compound & symmetry & functional & calculated band gap [eV] & lab value \\
\hline
Mn2FeCl6 & P42/mnm & r²SCAN+U & 3.22 & - \\
Cd$_{2}$AuInSe$_{4}$ (cadmium gold indium selenide) & I$\bar{4}$ & HSE06 & 0.59 & - \\
Ti3SbN & Pm-3m & r2SCAN & 0.00 & - \\
NiPdF6 & R-3 & HSE06 & 3.09 & - \\
MnTcO$_{3}$ (manganese technetium oxide) & R$\bar{3}$ & HSE06 & 2.81 & - \\
LiMg$_{2}$AlGe$_{2}$ (lithium magnesium aluminum germanide) & P$\bar{4}$m2 & r2SCAN & 0.00 & - \\
BrIN$_{2}$O$_{6}$ & C2 & r²SCAN+D4 & 2.70 & - \\
KNa5Bi2 & R3m & HSE06 & 0.14 & - \\
TaMoSe$_{4}$ (tantalum molybdenum selenide) & P$\bar{6}$m2 & r²SCAN+rVV10 & 0.00 & - \\
Be$_{2}$Cs$_{2}$O$_{12}$S$_{3}$ & Cm & DD-r²SCANH with spin-orbit coupling & 9.30 & - \\
LiRhRuI$_{6}$ (lithium rhodium ruthenium iodide) & Fdd2 & HSE06 & 1.41 & - \\
CuRhSe$_{4}$ (copper rhodium selenide) & P2$_{1}$/c & HSE06 & 0.00 & - \\
C$_{3}$Na$_{2}$O$_{7}$ & P2$_{1}$ & r2SCAN & 5.20 & - \\
Mn$_{2}$Ga$_{5}$ intermetallic & P4/mbm & r2SCAN & 0.00 & - \\
Ca$_{2}$BeCrN$_{4}$ (calcium beryllium chromium nitride) & I$\bar{4}$ & HSE06 & 2.58 & - \\
CrLiO$_{6}$Si$_{2}$ pyroxene & C2/c & r2SCAN & 3.29 & - \\
AgCuF$_{3}$ (silver copper fluoride) & Pnma & r2SCAN & 1.34 & - \\
K3YF6 & P21/c & HSE06 & 8.73 & - \\
thallium trifluoride (TlF$_{3}$) & R$\bar{3}$c & r²SCAN+rVV10 & 2.41 & - \\
AgPb$_{2}$BiSe$_{4}$ (silver lead bismuth selenide) & Cmmm & HSE06 & 0.00 & - \\
AuScO$_{2}$ (gold scandium oxide) & R$\bar{3}$m & r²SCANh & 2.90 & - \\
BrClTl$_{2}$ & R$\bar{3}$m & DD-RSH-CAM with spin-orbit coupling & 3.49 & - \\
BiSeBr & Pnma & HSE06 & 2.33 & optical gap 1.54 eV (light polarised E perpendicular to c) \\
Ca3AsCl3 & Pm-3m & an optimally tuned hybrid with spin-orbit coupling & 3.57 & - \\